DFT results

We ran r²SCAN on RbIrPoO$_6$ in P312 and found that its electron effective mass is 1.90 m_0. When ordered Hg$_{0.75}$Cd$_{0.25}$Cl$_2$ in R$\bar{3}$m is calculated with r²SCAN+rVV10, the electron effective mass is 0.40 m_0. When RbHgAuS$_2$ in P2/c is calculated with r²SCAN+rVV10, the electron effective mass is 0.59 m_0. When Li4HfRuO6 in C2 is calculated with r²SCAN, the electron effective mass is 4.00 m_0.